Computed values

According to HSE06, the wurtzite-stannite HgCu$_{2}$GeS$_{4}$ (110) surface (HgS termination above CuS, from the bulk band edges) has an electron affinity of 4.3 eV.
According to r²SCAN+rVV10 with HSE06 band edges, a substitutional F impurity at the S site (F$_\text{S}$) in rhombohedral TiS$_{2}$ (R$\bar{3}$m) (under the most favorable growth conditions for the defect) has a formation energy with Fermi level at valence band top (charge +1) of 0.17 eV and a formation energy with Fermi level at valence band top (charge 0) of 0.82 eV.
At the r2SCAN level, the L12 Pd$_{3}$Ti (100) surface (Pm$\bar{3}$m) (a half-occupied layer of Pd termination above TiPd) shows a tensile surface stress averaged over directions of 2.0 N/m.
At the DD-RSH-CAM level, a vacant O site (Vac$_\text{O}$) in monoclinic In$_{2}$BaO$_{4}$ (P2$_{1}$/c) (4e (0.09, 0.69, 0.45)) (remark: further charges may be stable) shows a transition level above valence band (+2/0) of 3.48 eV and a transition level below conduction band (+2/0) of 0.43 eV.
According to r2SCAN, the monoclinic FeAsS (100) surface (P2$_{1}$/c) (S termination above Fe, from the bulk band edges) has an electron affinity of 4.9 eV.
At the r²SCAN with HSE06 band edges level, a substitutional Al impurity at the Mg site (Al$_\text{Mg}$) in tetragonal MgAg$_{2}$GeS$_{4}$ (I$\bar{4}$) shows a unpaired electrons (charge +1) of 0.00, a unpaired electrons (charge 0) of 1 and a unpaired electrons (charge -1) of 0.00.
At the r2SCAN level, the orthorhombic RuMo$_{3}$Nb$_{4}$ (001) surface (Pmmm) (NbRu termination above NbMo) shows a work function of 4.3 eV.
According to r2SCAN, the orthorhombic Y$_{4}$CN (011) surface (Imma) (3 Y termination above Y and, on the other side, C termination above 3 Y) has a mean surface energy of 1.49 J/m² and a mean tensile surface stress averaged over directions of 0.3 N/m.